Simulation summary

| Crystal | Symmetry | System | Method | Remark | Theoretical band gap [eV] | experimental value |
|---|---|---|---|---|---|---|
| Ca2LaInS4 | P2/m | -1.2% biaxial strain in the (001) plane | r2SCAN | - | 0.00 | - |
| Sr$_2$YBiO$_2$Te$_3$ | Cm, No. 8 | - | HSE06 | - | 2.44 | - |
| C$_9$H$_6$FeO$_8$ | P$\bar{1}$, No. 2 | at 0.5 GPa | HSE06+D3(BJ) | - | 3.66 | - |
| Mn$_3$As | Cmcm, No. 63 | - | MS-PBEl | not the ground state | 0.00 | - |
| FePd$_3$ | Pmmn, No. 59 | spins parallel | PBEsol | - | 0.00 | FePd3 (Pm-3m): band gap 0 eV (a metal, no gap) |
| C$_{26}$H$_{20}$N$_2$O$_4$Te$_4$ | C2/c, No. 15 | - | DD-PBE0 | - | 1.66 | - |
| anatase-type ZrO$_2$ | - | - | HSE06 | - | 5.58 | ZrO2 (phase not stated): band gap 5.7 eV (approximate) |
| PrSCl | P4/nmm, No. 129 | +1.2% shear strain between [110] and [001] | B3LYP | - | 2.24 | - |
| HgIn4Sb4Te | R3m | - | HSE06 | - | 0.19 | - |
| ordered Si$_{0.5}$Sn$_{0.5}$ | P$\bar{3}$m1, No. 164 | -2% uniaxial strain along [11-20] | evGW@r2SCAN | doubtful | 0.58 | - |
| Ni$_3$In$_2$Te$_2$ | C2/m, No. 12 | - | TM | - | 0.00 | - |
| YLuIn$_2$Al$_4$ | P4/mmm, No. 123 | - | HSE12s | - | 0.00 | - |
| MgBi$_2$O$_4$ | C2/m, No. 12 | - | r2SCAN | - | 2.04 | - |
| Cd$_3$MgS$_2$Te$_2$ | Pm, No. 6 | - | HSE06 | - | 1.19 | - |
| CaSn$_2$Te$_3$ | Immm, No. 71 | - | DD-RSH-CAM | - | 0.81 | - |
| W$_3$Pt | Pm$\bar{3}$n, No. 223 | - | MS0 | - | 0.00 | - |